Computed values

r²SCAN+U gives Zn2MnTeO6 in C2/c (at 300 K) an a-axis lattice thermal conductivity of a single 100 nm grain of 3.2 W/mK, a b-axis lattice thermal conductivity of a single 100 nm grain of 4.7 W/mK and a lattice thermal conductivity along the c axis within a single 100 nm grain of 5.7 W/mK.

r²SCAN+rVV10 gives MgZnSe2 in Pna21 (at 300 K) an a-axis lattice thermal conductivity of a single 100 nm grain of 4.8 W/mK, a b-axis lattice thermal conductivity of a single 100 nm grain of 5.0 W/mK and a lattice thermal conductivity along the c axis within a single 100 nm grain of 5.4 W/mK.

r²SCAN+rVV10 predicts that AlPSe in C2/m (at 300 K) has an a-axis lattice thermal conductivity of a single 100 nm grain of 1.4 W/mK, a b-axis lattice thermal conductivity of a single 100 nm grain of 16 W/mK and a lattice thermal conductivity along the c axis within a single 100 nm grain of 4.1 W/mK.

r2SCAN gives Lu7YO12 in I212121 (at 300 K) an a-axis lattice thermal conductivity of a single 100 nm grain of 5.0 W/mK, a b-axis lattice thermal conductivity of a single 100 nm grain of 5.2 W/mK and a lattice thermal conductivity along the c axis within a single 100 nm grain of 5.1 W/mK.

r2SCAN gives fluoborite (Mg3BO3F3) (evaluated at temperature T = 600 K) an a-axis lattice thermal conductivity of a single 100 nm grain of 3.6 W/mK, a b-axis lattice thermal conductivity of a single 100 nm grain of 3.6 W/mK and a lattice thermal conductivity along the c axis within a single 100 nm grain of 8.9 W/mK.

r2SCAN gives Sc2Se2S in #12 (evaluated at temperature T = 300 K) an a-axis lattice thermal conductivity of a single 100 nm grain of 3.0 W/mK, a b-axis lattice thermal conductivity of a single 100 nm grain of 3.1 W/mK and a lattice thermal conductivity along the c axis within a single 100 nm grain of 2.5 W/mK.

r²SCAN+rVV10 gives AlGeSe3 in #162 (evaluated at temperature T = 300 K) an a-axis lattice thermal conductivity of a single 100 nm grain of 5.2 W/mK, a b-axis lattice thermal conductivity of a single 100 nm grain of 5.2 W/mK and a lattice thermal conductivity along the c axis within a single 100 nm grain of 0.73 W/mK.

r²SCAN+rVV10 gives WTeSe in #187 (evaluated at temperature T = 300 K) an a-axis lattice thermal conductivity of a single 100 nm grain of 16 W/mK, a b-axis lattice thermal conductivity of a single 100 nm grain of 16 W/mK and a lattice thermal conductivity along the c axis within a single 100 nm grain of 0.41 W/mK.

r2SCAN gives PbBiO2Cl in Cmcm (at 300 K) an a-axis lattice thermal conductivity of a single 100 nm grain of 3.0 W/mK, a b-axis lattice thermal conductivity of a single 100 nm grain of 0.67 W/mK and a lattice thermal conductivity along the c axis within a single 100 nm grain of 3.2 W/mK.

r²SCAN+rVV10 gives WMoTeSe3 in P-6m2 (at 600 K) an a-axis lattice thermal conductivity of a single 100 nm grain of 12 W/mK, a b-axis lattice thermal conductivity of a single 100 nm grain of 12 W/mK and a lattice thermal conductivity along the c axis within a single 100 nm grain of 0.33 W/mK.

r²SCAN+U predicts that gamma-manganese dioxide in #12 (evaluated at temperature T = 300 K) has an a-axis lattice thermal conductivity of a single 100 nm grain of 19 W/mK, a b-axis lattice thermal conductivity of a single 100 nm grain of 53 W/mK and a lattice thermal conductivity along the c axis within a single 100 nm grain of 16 W/mK.

r2SCAN gives SrGeN2 in C2/c (at 600 K) an a-axis lattice thermal conductivity of a single 100 nm grain of 1.9 W/mK, a b-axis lattice thermal conductivity of a single 100 nm grain of 1.9 W/mK and a lattice thermal conductivity along the c axis within a single 100 nm grain of 1.1 W/mK.